* La₂PdPtIn₂Ga₄ in C222: r2SCAN meta-GGA average distance from Pt to its 4 nearest neighbors 2.648 Å